Calculated properties

- L10 CoPt (P4/mmm), In substituting for Pt, 25% In: PBEsol+DMFT largest lasting magnetic moment of any d shell in the paramagnetic regime 1.516 μB, max. d-shell μ_inst 1.847 μB
- Ga5As2Sb3 (I-4m2), (100) surface, 6.3 Å film: GAM conduction band minimum below the vacuum level 4.36 eV
- (101̄0) SrIrRh₂Ga₄ surface (R3̄m, #166), film 4.8 angstroms in thickness: r²SCAN calculated bandgap energy 0.00 eV
- ordered Ga₀.₈₇₅Al₀.₁₂₅As (Cmm2, #35), point defect Ge_As (site 1 of 4), 1/16 substitution: LDA (remark: doubtful: it includes the strain energy of another functional's geometry) substitutional energy 1.02 eV
- Mn₂FeC₆N₆ (P3̄1m, #162), neutral point defect Vac_Mn, 30-atom supercell: optB88-vdW total spin moment per cell 3 μB, highest spin magnetic moment among all atomic sites 4.390 μB
- (010) Ti₃Se surface (Cmcm, #63), film 4.7 angstroms in thickness: r²SCAN electron work function 3.77 eV
- Y₆GaAs₂Se₃ (C2/m, #12), neutral point defect Gaᵢ, 36-atom supercell: r²SCAN+SOC density of states within about 0.4 eV of the Fermi energy 0.310 states/eV per atom
- ScFe4P2 (P42/mnm), (001) surface, 8.8 Å film: PBEsol electron work function 4.40 eV
- (112̄0) InAl₂BAs₄ surface (R3m, #160), film 9.8 angstroms in thickness: r²SCAN ionization potential 4.99 eV
- (010) PbSn₅Se₆ surface (C2/m, #12), film 6.3 angstroms in thickness: HSE06 (remark: doubtful: it includes the strain energy of another functional's geometry) surface energy 0.51 J/m²
- (112̄0) Co₃Ni₂ surface (R3̄m, #166), film 7.3 angstroms in thickness: PBEsol density of states within about 0.2 eV of the Fermi energy 1.224 states/eV per atom, spin polarisation near the Fermi level -69.31 %, highest spin magnetic moment among all atomic sites 1.901 μB
- Bi6O3GeS5 (Cm), close pair: r²SCAN (remark: doubtful: it includes the strain energy of another functional's geometry) pair interaction energy (negative = attractive) -1.270 eV